Simulation summary

formula  space group  system  method  remark  result  measured
Na2MgIn7  P-4m2  (102) surface  r2SCAN meta-GGA  -  surface energy per unit area 0.54 J/m²  -
orthorhombic B1 Mn1 Tc2  No. 63  (011) facet  r2SCAN meta-GGA  -  vacuum work function 4.66 eV  -
hexagonal Al1 Ge1 Se1  No. 186  (11-26) facet  r2SCAN+rVV10  may be polar  surface energy per unit area 0.88 J/m²  -
tetragonal Ag2 Hg1 Mo1 S4  No. 121  (101) facet  r2SCAN meta-GGA  -  surface energy per unit area 0.08 J/m²  -
orthorhombic Au1 La1 O4 Ru1  No. 55  -  r2SCAN meta-GGA  -  calculated minimum vertical gap between the valence and conduction bands 0.43 eV  -
Cr(CO2)(C2O4)  Cmcm  -  r2SCAN+U+rVV10  -  net magnetic moment μ 0.00 μB/atom  -
rhombohedral Mn1 Na1 P1  No. 166  -  r2SCAN meta-GGA  -  cell volume per atom 19.8 Å3/atom  -
Na2AgSiO4  P4/nmm  -  r2SCAN meta-GGA  -  mass density 3.57 g/cm³; energy relative to competing phases 133 meV atom⁻¹; cohesive energy 4.45 eV per atom  -
LiYZr2N4  R-3m  -  r2SCAN+rVV10  -  calculated energy band gap 1.76 eV  -
tetragonal Co3 Si5  No. 118  -  r2SCAN meta-GGA  -  calculated energy band gap 0.00 eV  -
tetragonal Fe2 Pd3 Sn4 Ti4  No. 137  -  r2SCAN meta-GGA  -  heat of formation -0.48 eV per atom  -
triclinic Mo1 S3  No. 1  -  r2SCAN+rVV10  -  heat of formation -0.73 eV per atom  Mo1 S3 (phase not stated): formation enthalpy = -61.2 kcal/mol (298 K)